Computed values

Crystal & Space group & Case & Theory & Remark & Result \\
\hline
monoclinic ZrO$_2$ & - & Sr–Si defect pair (Sr$_{Zr}$–Si$_{Zr}$), charge -1, spin 1/2, about C1 symmetry, nucleus: O with 3 Zr at 2.03 to 2.14 Å, 2.68 Å from the atom with the most spin & DD-PBE0 on HSE06 geometries & this charge is never the stable one & ¹⁷O isotropic hyperfine coupling constant -6.74 MHz; electron–nuclear dipolar coupling constant T for ¹⁷O (A∥ = A$_{iso}$ + 2T) -5.46 MHz; C$_Q$(¹⁷O) -0.51 MHz; net unpaired spin inside the atomic Voronoi polyhedron 0.031 electrons \\
monoclinic HfO$_2$ & - & Sc–C defect pair (Sc$_{Hf}$–C$_{O}$), charge 0, spin 1/2, on the O site with 3 Hf at a mean 2.08 Å, about C1 symmetry, nucleus: O with 3 Hf at 2.04 to 2.11 Å, 2.73 Å from the atom with the most spin & r²SCAN on HSE06 geometries & in a test radical the isotropic part was over 25% off the all-electron value & ¹⁷O isotropic hyperfine coupling constant -14.7 MHz; electron–nuclear dipolar coupling constant T for ¹⁷O (A∥ = A$_{iso}$ + 2T) -6.54 MHz \\
α-Al$_2$O$_3$ & R$\bar{3}$c, No. 167 & Zn–Hf defect pair (Zn$_{Al}$–Hf$_{Al}$), charge -1, spin 1/2, about C1 symmetry, nucleus: O with 2 Al at 1.78 to 1.88 Å, 1 Zn at 1.96 Å and 1 Hf at 2.13 Å, 2.13 Å from the atom with the most spin & DD-PBE0 on HSE06 geometries & - & ¹⁷O isotropic hyperfine coupling constant -10.2 MHz; electron–nuclear dipolar coupling constant T for ¹⁷O (A∥ = A$_{iso}$ + 2T) -3.78 MHz; C$_Q$(¹⁷O) 2.47 MHz; net unpaired spin inside the atomic Voronoi polyhedron 0.043 electrons \\